Simulation summary

hexagonal Sr₃InO in #194 by r2SCAN+rVV10 -> interband ε2 (0.5 eV) 20, interband ε2 (0.75 eV) 16, interband ε2 (1 eV) 8.9, interband ε2 (1.25 eV) 5.8, interband ε2 (1.5 eV) 9.1, interband ε2 (2 eV) 17
tetragonal RbLaSe₄ in #125 by r2SCAN+rVV10 -> distance to the next valence band 0.40 eV
tetragonal Mn₃Pt₁₂Al in #123 by r²SCAN -> electrons per atom (filled shells, Mn 3d) 5.5, band centre from the Fermi level (filled shells, Mn 3d) -2.86 eV, electrons per atom (filled shells, Pt 5d) 9.0, band centre from the Fermi level (filled shells, Pt 5d) -3.52 eV, electrons per atom (filled shells, Al 3p) 2.1, band centre from the Fermi level (filled shells, Al 3p) -5.07 eV
orthorhombic ScHf₂P₃ in #62 by r²SCAN -> formation energy -1.51 eV per atom
CaCr2O2(PO4)2 in Fddd by HSE06 -> calculated least direct gap 0.53 eV
tetragonal Sc₂SiSe in #123 by r²SCAN -> absorption of a small sphere in water (400 to 700 nm) 16 μm²/μm³, absorption of a small sphere in water (700 to 1350 nm) 8.3 μm²/μm³
monoclinic Y₂MnF₈ in #12 by r2SCAN+U -> elastic constant (C44) 72.7 GPa, elastic constant (C55) 52.0 GPa, elastic constant (C66) 57.7 GPa, elastic constant (C15) -26.4 GPa, elastic constant (C25) 6.7 GPa, elastic constant (C35) 0.2 GPa
AgPd2F5 in C2/m by r2SCAN shifted to the HSE06 gap -> calculated onset above band gap 0.23 eV, onset of direct absorption at 10 per μm 3.70 eV, direct absorption at 589 nm 0.00 per μm, efficiency of an ideal solar cell 0.5 μm thick by direct absorption 9.9 %
orthorhombic BaAu₆Bi₂ in #71 by r2SCAN+rVV10 -> mean Bader charge (Ba) 1.40 e, mean Bader charge (Au) -0.44 e, mean Bader charge (Bi) 0.61 e
tetragonal Y₅Co₂Zn in #140 by r²SCAN -> largest spin moment within a sphere 1.27 μB, mean spin splitting in the top 1 eV of filled states 0.066 eV, mean spin splitting in the bottom 1 eV of empty states 0.039 eV, largest spin polarisation of a current 23 %, best other order less best altermagnet -30 meV per magnetic atom
cubic Ce₂Rh₁₅Si₇ in #221 by r²SCAN -> shear modulus 65.5 GPa, Young's modulus 179 GPa, Poisson ratio 0.37, density 9.71 g/cm³, hydrostatic bulk modulus 222 GPa, universal anisotropy index 0.04
rhombohedral K₂CdZnCl₆ in #148 by r2SCAN+rVV10 -> hole mass (in the ab plane) 1.4 m_e, hole mass (along c) 0.87 m_e
orthorhombic La₂Zn₅In₃ in #72 by r²SCAN -> states at the Fermi level per eV per atom of its element (La 5d) 0.65, states at the Fermi level per eV per atom of its element (La 4f) 0.081, states at the Fermi level per eV per atom of its element (Zn 3d) 0.008, states at the Fermi level per eV per atom of its element (In 5s) 0.024, states at the Fermi level per eV per atom of its element (In 5p) 0.29
monoclinic TlInGeSe₃ in #11 by r2SCAN+rVV10 -> nearest neighbours (Ge–Se) 2.47 Å, nearest neighbours (In–Se) 2.72 Å, nearest neighbours (Tl–Se) 3.23 Å
hexagonal Rb₅PdAs₂ in #194 by r2SCAN+rVV10 -> field gradient Vzz (As) -7.21 ×10²¹ V/m², field gradient's asymmetry (As) 0.00, quadrupole coupling size (As) 54.2 MHz, highest NQR line (As) 27.1 MHz
monoclinic Ag₂Zn₂Al in #15 by r²SCAN -> states at the Fermi level per eV per atom of its element (Ag 4d) 0.041, states at the Fermi level per eV per atom of its element (Zn 3d) 0.006, states at the Fermi level per eV per atom of its element (Al 3p) 0.37
monoclinic Co₂PdPt₂ in #12 by r²SCAN -> site moments (Co) 2.22 μB, site moments (Pd) 0.27 μB, site moments (Pt) 0.40 μB
CaRhAl11 in C2/m by r²SCAN -> absorption of a small sphere in water (400 to 700 nm) 8.2 μm²/μm³, absorption of a small sphere in water (700 to 1350 nm) 2.3 μm²/μm³
orthorhombic ScNbCo₂Bi₂ in #31 by r2SCAN shifted to the HSE06 gap -> refractive index at 589 nm (along a) 6.55, refractive index at 589 nm (along b) 6.61, refractive index at 589 nm (along c) 6.58
Pd3Au2Zn2 in C2/m by r²SCAN -> elastic constant (C44) 52.1 GPa, elastic constant (C55) 28.0 GPa, elastic constant (C66) 66.9 GPa, elastic constant (C15) -6.6 GPa, elastic constant (C25) 5.0 GPa, elastic constant (C35) 14.4 GPa
monoclinic Hf₆CP₂ in #14 by r²SCAN -> mean Bader basin volume (Hf) 16.9 Å³, mean Bader basin volume (C) 13.4 Å³, mean Bader basin volume (P) 21.8 Å³
chalcopyrite-type NaPN₂ by r²SCAN -> electron mass (in the ab plane) 1.2 m_e, electron mass (along c) 0.59 m_e
cubic YCu₆O₈ in #225 by r²SCAN -> sunlight absorbed by an opaque piece 74 %, daylight through a 10 nm film 67 %, mean interband ε2 from 800 to 2500 nm 8.1
CaSeO3 in P21/c by r2SCAN+rVV10 -> elastic constant (C46) -0.5 GPa